Simulation summary

compound & space group & case & method & remark & electron affinity (EA) [eV] \\
\hline
BSe & P$\bar{3}$m1, no. 164 & atomically thin sheet, 3 monolayers & HSE06+D3 & - & 2.53 \\
BaSrSi & F$\bar{4}$3m, no. 216 & (110) facet, 13.6 Å thick & N12-SX & - & 2.19 \\
Sn2ZnO3 & Pmn21 & sheet, 2 layers & LDA & - & 3.54 \\
RbBeCl$_{3}$ & Cmc2$_{1}$, no. 36 & (010) facet, 6.9 Å thick & r²SCAN & - & 0.91 \\
MgLaAgSi$_{2}$ & I$\bar{4}$m2, no. 119 & (100) facet, 4.2 Å thick & HSE06 & doubtful & 2.99 \\
K4ZnSb2 & R-3m & (10-10) surface, 5.1 Å film & HISS+SOC & - & 1.43 \\
RhSbS3 & P21/m & sheet, 3 layers & HSE06+D3(BJ) & - & 4.53 \\
Y$_{2}$CI$_{2}$ & P$\bar{3}$m1, no. 164 & atomically thin sheet, 2 monolayers & HSE06+D3 & - & 4.43 \\